DFT results

| Compound | Symmetry | Case | Method | Remark | Result |
|---|---|---|---|---|---|
| AlGaSb2(11-20) slab | R3m | 8.8 Å thick | PBE0@PBE | - | calculated band gap Eg 1.88 eV |
| In2PSb(11-20) slab | R3m | 8.9 Å thick | GGA-PBE | - | surface energy γ 0.36 J m-2 |
| Ag2InSb | Pmm2 | - | DFT-LDA | - | theoretical density 9.189 g/cm^3; mean nearest-neighbour distance 2.861 Å; length of lattice vector a 3.374 Å; length of lattice vector b 5.068 Å; c-axis lattice parameter 4.780 Å; mean Ag–neighbor distance (12 nearest neighbors) 3.082 Å |
| TlSe-type InTlTe2 | I4/mcm | (101) surface, 10.8 Å film | GGA-PBEsol | doubtful: the cells may differ in a second way, such as a distortion that only some of them made, so their differences needn't come from the stated change | calculated minimum vertical band gap 0.734 eV |